{"compound": "rhombohedral barium cyanamide", "system": "p-type carriers", "method": "r2SCAN+SOC", "thermoelectric power at 600 K and a carrier density of 1e+18 cm⁻³ [uV/K]": 784, "thermoelectric power at 600 K and a carrier density of 1e+19 cm⁻³ [uV/K]": 586, "thermoelectric power at 600 K and a carrier density of 1e+20 cm⁻³ [uV/K]": 387, "thermoelectric power at 600 K and a carrier density of 1e+21 cm⁻³ [uV/K]": 190}
{"compound": "hexagonal La2OSeF2", "space_group": "P6_3/m", "system": "temperature: 300 K", "method": "DFT-r2SCAN", "median group velocity of heat-carrying phonons along the direction of highest thermal conductivity [km s⁻¹]": 1.7, "median phonon lifetime (heat-carrying modes, κ_max direction) [ps]": 8.6}
{"compound": "tetragonal Pt5SnP", "space_group": "P4/mmm", "method": "PBEsol+SOC", "resistivity at room temperature with current parallel to a [uOhm cm]": 43, "resistivity parallel to c at room temperature [uOhm cm]": 32}
{"compound": "monoclinic zinc tungstate (ZnWO4)", "space_group": "P2_1/c", "method": "r2SCAN+SOC", "remark": "The undoped crystal's own electrons and holes change the coefficient by 10 μV/K or more up to 10¹⁸ per cm³ at 900 K, and the second set's often at heavier doping and lower temperature too. Those values hang on the gap, and on giving electrons and holes the same relaxation time. r2SCAN usually makes a gap too narrow. HSE06 gives these bands a gap of 2.03 eV", "S (undoped, 600 K) [uV/K]": -257, "S (undoped, 900 K) [uV/K]": -216}
{"compound": "Sc3As2S", "space_group": "P-3m1", "method": "DFT-r2SCAN", "ω_p (E ∥ a) [eV]": 4.3, "ħω_p,c [eV]": 4.2}
{"compound": "stannite copper cadmium germanium selenide", "space_group": "I-42m", "system": "p-type carriers", "method": "r2SCAN+SOC", "remark": "The undoped crystal's own electrons and holes change the coefficient by 10 μV/K or more up to 10¹⁹ per cm³ at 300 K, up to 10¹⁹ at 600 K and up to 10²⁰ at 900 K, and the second set's often at heavier doping and lower temperature too. Those values, of which some even have their sign reversed, hang on the gap, and on giving electrons and holes the same relaxation time. r2SCAN usually makes a gap too narrow. HSE06 gives these bands a gap of 0.82 eV", "maximum power factor per unit relaxation time (PF/τ) for Seebeck magnitudes ≥ 100 μV/K at room temperature [×10¹⁰ W/(m K² s)]": 13}
{"compound": "tetragonal Ba4SrSn5O15", "space_group": "P4/mmm", "method": "DFT-r2SCAN", "remark": "without LO-TO splitting", "maximum zone-center phonon frequency (no LO-TO splitting) [cm⁻¹]": 783}
{"compound": "triclinic Gd3AlCrS7", "space_group": "P1", "method": "DFT-r2SCAN", "formation energy per atom [eV/atom]": -1.90}
{"compound": "orthorhombic Ga2SiO4F2", "space_group": "Pnma", "system": "temperature: 300 K", "method": "DFT-r2SCAN", "cutoff frequency for 50% of the phonon heat transport [cm⁻¹]": 69, "cutoff frequency for 90% of the phonon heat transport [cm⁻¹]": 130}
{"compound": "monoclinic Mg5Si2O8F2", "space_group": "P2_1/c", "system": "p-type carriers", "method": "r2SCAN+SOC", "thermoelectric power at room temperature and a carrier density of 1e+18 cm⁻³ [uV/K]": 704, "thermoelectric power at room temperature and a carrier density of 1e+19 cm⁻³ [uV/K]": 505, "thermoelectric power at room temperature and a carrier density of 1e+20 cm⁻³ [uV/K]": 308, "thermoelectric power at room temperature and a carrier density of 1e+21 cm⁻³ [uV/K]": 121}
{"compound": "elpasolite-type Rb2NaAlF6", "system": "p-type carriers", "method": "HSE06+SOC", "remark": "The holes are so heavy that they may hop rather than move in bands, which the calculation assumes", "thermoelectric power at 900 K and a carrier density of 1e+18 cm⁻³ [uV/K]": 911, "thermoelectric power at 900 K and a carrier density of 1e+19 cm⁻³ [uV/K]": 712, "thermoelectric power at 900 K and a carrier density of 1e+20 cm⁻³ [uV/K]": 514, "thermoelectric power at 900 K and a carrier density of 1e+21 cm⁻³ [uV/K]": 315}
{"compound": "orthorhombic Mg3Mn2O8", "space_group": "Cmce", "system": "temperature: 600 K", "method": "r2SCAN+U", "a-axis lattice thermal conductivity of a single 100 nm grain [W/m·K]": 3.8, "phonon thermal conductivity in the b direction inside one 100 nm grain [W/m·K]": 3.1, "c-axis lattice thermal conductivity of a single 100 nm grain [W/m·K]": 3.8}
{"compound": "tetragonal NiPtHfO6", "space_group": "P4_2nm", "method": "r2SCAN+U", "single-axis rms displacement u_rms (Ni, 0 K) [Å]": 0.038, "single-axis rms displacement u_rms (Pt, 0 K) [Å]": 0.025, "single-axis rms displacement u_rms (Hf, 0 K) [Å]": 0.031, "single-axis rms displacement u_rms (O, 0 K) [Å]": 0.055}
{"compound": "trigonal barium dodecahydro-closo-dodecaborate (BaB12H12)", "space_group": "P31c", "system": "conduction electrons", "method": "r2SCAN+SOC", "thermoelectric power at room temperature and a carrier density of 1e+18 cm⁻³ [uV/K]": -470, "thermoelectric power at room temperature and a carrier density of 1e+19 cm⁻³ [uV/K]": -280, "thermoelectric power at room temperature and a carrier density of 1e+20 cm⁻³ [uV/K]": -143, "thermoelectric power at room temperature and a carrier density of 1e+21 cm⁻³ [uV/K]": -102}
{"compound": "orthorhombic La3InO6", "space_group": "Cmc2_1", "method": "DFT-r2SCAN", "constant-volume specific heat (Cv, 298 K) [J/(g K)]": 0.336}
{"compound": "monoclinic Mn3Cr3O8", "space_group": "C2/m", "method": "r2SCAN+U and HSE06", "highest LO frequency of the IR-active modes [cm⁻¹]": 710}